{"compound": "Ga5ZnRu4", "space_group": "P4/mmm", "method": "DFT (PBEsol)", "formation energy [eV/atom]": -0.25}